Calculated properties

- IrCa6Sr2 (Fm-3m), Pd on the Ir site, substitution level 1/4: PET-MAD-S 1.6 (machine-learned potential) substitution energy E_sub -0.17 eV
- Ti3La4O12 (R-3), Y on the La site (6-fold site), substitution level 1/12: r²SCAN-L (remark: doubtful: it includes the strain energy of another functional's geometry) substitution energy E_sub 0.26 eV
- gray antimony (Sb), Hf at a substitutional site, substitution level 1/54: rev-vdW-DF2 (remark: doubtful: it includes the strain energy of another functional's geometry) substitution energy E_sub 0.86 eV
- strontium stannate (SrSnO3) (Cmcm), Bi on the Sn site, substitution level 1/6: r²SCAN+rVV10 (remark: doubtful: it includes the strain energy of another functional's geometry) substitution energy E_sub 3.02 eV